compound  system  functional  result
Lu + Lu system (two neutral atoms in free space)  minimum-energy electronic state among those found  scalar-relativistic r2SCAN  highest occupied orbital energy (2.6 Å apart) -3.56 eV
lutetium–lead neutral-atom pair in isolation  minimum-energy electronic state among those found  scalar-relativistic r2SCAN  highest occupied orbital energy (1.6 Å apart) -4.48 eV; highest occupied orbital energy (1.8 Å apart) -4.27 eV; highest occupied orbital energy (2 Å apart) -4.02 eV; highest occupied orbital energy (2.2 Å apart) -4.18 eV; highest occupied orbital energy (2.4 Å apart) -3.87 eV; highest occupied orbital energy (2.6 Å apart) -3.83 eV